First-principles data

YSbTe in Pnma, #62, (2 1 0) surface plane
functional: r2SCAN+rVV10
surface energy: 0.8 J/m²

Cu2CdSiSeS3 in Cm, (001) surface
functional: r2SCAN+rVV10
surface energy: 0.5 J/m²

LaZnPO in R-3m, #166, (10-14) surface plane
functional: r2SCAN meta-GGA
surface energy: 0.6 J/m²

Rb2PdP2 in Cmcm, #63, (0 1 0) surface plane
functional: r2SCAN meta-GGA
surface energy: 0.3 J/m²

Zr5AlSn2 in I4/mcm, (210) surface
functional: r2SCAN meta-GGA
surface energy: 1.7 J/m²

ThMn6Ga2Sn4 in P6/mmm, #191, (10-10) surface plane
functional: r2SCAN meta-GGA
surface energy: 1.0 J/m²

CaBi2Ta2O9 in Cmc21, (100) surface
functional: r2SCAN meta-GGA
surface energy: 0.8 J/m²

Mo5Ge3 in I4/mcm, #140, (2 1 1) surface plane
functional: r2SCAN meta-GGA
surface energy: 1.9 J/m²

Cu2HgSiTe3S in Cm, (010) surface
functional: r2SCAN meta-GGA
surface energy: 0.4 J/m²

CsAuTe in Pmma, #51, (0 1 2) surface plane
functional: r2SCAN+rVV10
surface energy: 0.3 J/m²

V5Te8 in C2/m, #12, (1 1 -1) surface plane
functional: r2SCAN meta-GGA
surface energy: 0.3 J/m²

ordered In0.5Al0.5N in Pna2_1, #33, (2 1 0) surface plane
functional: r2SCAN meta-GGA
surface energy: 1.9 J/m²

FeTaO4 in P2/c, #13, (0 1 0) surface plane
functional: r2SCAN meta-GGA
surface energy: 0.9 J/m²

HfF4 in C2/c, #15, (0 0 1) surface plane
functional: r2SCAN meta-GGA
surface energy: 0.5 J/m²

ordered Bi2Te1.5Se1.5 in R3m, #160, (11-20) surface plane
functional: r2SCAN+rVV10
surface energy: 0.6 J/m²

ordered Mg0.75Hg0.25Te in P-43m, #215, (1 0 0) surface plane
functional: r2SCAN meta-GGA
surface energy: 0.5 J/m²

ordered Cr2Ga0.5Al0.5C in P-6m2, #187, (0001) surface plane
functional: r2SCAN meta-GGA
surface energy: 2.3 J/m²

ZrTa3B4 in Pmm2, #25, (1 1 1) surface plane
functional: r2SCAN meta-GGA
surface energy: 3.1 J/m²

Sc4GaTe in Pnma, #62, (1 0 2) surface plane
functional: r2SCAN meta-GGA
surface energy: 0.9 J/m²

LiSbTe2 in R-3m, #166, (10-17) surface plane
functional: r2SCAN+rVV10
surface energy: 0.4 J/m²

ordered InTe0.5Se0.5 in P-6m2, #187, (0001) surface plane
functional: r2SCAN meta-GGA
surface energy: 0.0 J/m²

ordered Sn0.25Ge0.75Te in R3m, #160, (21-31) surface plane
functional: r2SCAN+rVV10
surface energy: 0.4 J/m²

Ni3RhZn4 in Pmmm, #47, (1 1 1) surface plane, spin-unpolarized
functional: r2SCAN meta-GGA
surface energy: 1.9 J/m²

Hf5Al3C in P6_3/mcm, #193, (21-31) surface plane
functional: r2SCAN meta-GGA
surface energy: 2.1 J/m²